crystal & system & method & remark & result \\
\hline
aqueous-phase H⁺ dissociation step from C$_{3}$H$_{3}$O$_{4}$⁻ to C$_{3}$H$_{2}$O$_{4}$²⁻ & ligand, in any protonation state: malonate & LC-ωPBE-D3(BJ)/SMD//B3LYP-D4 with no outer waters and a literature proton hydration energy & the same calculation in ωB97M-V/SMD missed its lab check; the method's mean absolute error on like measurements is 3.8 log units & −log₁₀ K$_{a}$ (T = 25 °C) 14.1 \\
solution-phase equilibrium [Cu(C$_{2}$H$_{7}$O$_{7}$P$_{2}$)(H$_{2}$O)$_{4}$]⁺ ⇄ [Cu(C$_{2}$H$_{6}$O$_{7}$P$_{2}$)(H$_{2}$O)$_{3}$] + H⁺ + H$_{2}$O (solvent: water) & ligand, in any protonation state: 1-hydroxyethane-1,1-diphosphonate & ωB97M-V/SMD//B3LYP-D4 with no outer waters and a literature proton hydration energy & this method missed its lab check; the method's mean absolute error on like measurements is 4.1 log units & −log₁₀ K$_{a}$ (T = 25 °C) -5.9; standard Gibbs free energy change for the reaction at 25 °C -33.6 kJ/mol \\